With r2SCAN+rVV10, we obtain for triclinic C17H15BrO4 (space group P-1) a 4p-projected electron count per Br site in the occupied bands of 5.0 and a normalized first moment of the occupied Br 4p projected density of states about the VBM of -1.87 eV.